Simulation summary

At the r2SCAN on HSE06 geometries level, the C_N-Li_Al associate in AlN (charge -2, spin 1/2, about C3v symmetry, nucleus: Al with 4 N at 1.87 to 1.90 Å, 4.25 Å from the atom with the most spin, mean of 6 alike) (remark: the isotropic part lacks core polarization) shows an isotropic ²⁷Al hyperfine coupling a of 1.31 MHz and an axial ²⁷Al hyperfine coupling b (A∥ = a + 2b) of 0.42 MHz.